Calculations on an Al atom (bonded to 5 O at 1.81 to 1.98 Å; 5.6 Å into the amorphous Al2O3 from the interface) in a stack of amorphous ZrO2 on amorphous Al2O3 with HSE06 ΔSCF (remark: atoms' shifts narrowly missed their lab check; one small model of the interface; the frozen core made Al's shifts 12% off in test molecules) yield an Al 2p core-level shift with respect to the mean binding energy in the a-Al₂O₃ interior of -0.11 eV.